Calculated properties

compound, system, method, remark, "E_kin,slab(t = 0.8 fs) [eV]", "E_kin,slab(t = 5 fs) [eV]", "E_kin,slab(t = 9.2 fs) [eV]", "E_kin,slab(t = 13.4 fs) [eV]", "E_kin,slab(t = 17.6 fs) [eV]", "E_kin,slab(t = 21.9 fs) [eV]"
freestanding graphene, "one impact of a neutral 50 eV Ar atom, incident at 55° from the normal, on a line that passes 1.92 Å from C at the top and 1.27 Å from C at the top, slab at 0 K, depths below the host's highest atom, negative above it", r2SCAN molecular dynamics, "one trajectory, not a mean", 0.00, 0.00, 0.00, 0.02, 0.18, 1.07